DFT results

underdense amorphous InGaZnO$_4$ of density 4.75 g/cm³, Zn atom (bonded to 4 O; 3.30 Å from the defect) at an O vacancy holding one H (charge +1; as H on metal; the missing O was bonded to 2 In and 1 Ga; nearest metals Ga at 1.7 Å, In at 2.1 Å, Zn at 3.3 Å, In at 3.4 Å and In at 3.6 Å) / r²SCAN (remark: such values missed their lab check; a learned potential made the glass; includes a lasting rearrangement of the glass) / ⁶⁷Zn quadrupole coupling constant (C_Q) -30.2 MHz / η (EFG) 0.86